Simulation summary

Crystal & System & Method & Remark & Result \\
\hline
V-doped β-Ga$_2$O$_3$ (C2/m, 1.67% of Ga sites substituted, 6.3×10²⁰ cm⁻³) & periodic array of neutral dopants, site beside 6 O, at the undoped r2SCAN lattice, no spin-orbit coupling & r²SCAN & not checked against measurements & calculated lowest maj.-spin in-gap IB mean energy, E − E$_{VBM}$ 2.01 eV; calculated lower band edge of the lowest impurity band in the majority-spin channel inside the gap, above the valence-band top 2.01 eV; calculated majority-spin lowest impurity band in the gap, top above the valence band maximum 2.01 eV; electron filling of the lowest-lying majority-spin impurity band within the bandgap 100 %; PDOS weight on V of the lowest majority-spin in-gap impurity state 87 %; localisation on the atoms neighbouring V of the lowest majority-spin in-gap impurity band 7 % \\
heavily manganese-doped 4H-SiC (P6_3mc) with 1.56% silicon-site substitution (7.6×10²⁰ cm⁻³) & periodic array of neutral dopants, site beside 4 C (quasi-cubic), at the undoped r2SCAN lattice, site symmetry 3m, no spin-orbit coupling & HSE06 on r2SCAN geometries & not checked against measurements; another form is close in energy, and other methods may prefer it & calculated lowest maj.-spin in-gap IB mean energy, E − E$_{VBM}$ 1.36 eV; calculated lower band edge of the lowest impurity band in the majority-spin channel inside the gap, above the valence-band top 1.16 eV; calculated majority-spin lowest impurity band in the gap, top above the valence band maximum 1.52 eV; electron filling of the lowest-lying majority-spin impurity band within the bandgap 50 %; PDOS weight on Mn of the lowest majority-spin in-gap impurity state 38 %; localisation on the atoms neighbouring Mn of the lowest majority-spin in-gap impurity band 31 % \\
Si_N-doped cubic BN (F-43m) at 1.56% N-site occupancy (1.3×10^21 cm^-3) & periodic array of neutral dopants, at the undoped r2SCAN lattice, site symmetry 3m, no spin-orbit coupling & r²SCAN & not checked against measurements; another form is close in energy, and other methods may prefer it & calculated lowest maj.-spin in-gap IB mean energy, E − E$_{VBM}$ 1.21 eV; calculated lower band edge of the lowest impurity band in the majority-spin channel inside the gap, above the valence-band top 0.96 eV; calculated majority-spin lowest impurity band in the gap, top above the valence band maximum 1.50 eV; electron filling of the lowest-lying majority-spin impurity band within the bandgap 100 %; PDOS weight on Si of the lowest majority-spin in-gap impurity state 24 %; localisation on the atoms neighbouring Si of the lowest majority-spin in-gap impurity band 31 % \\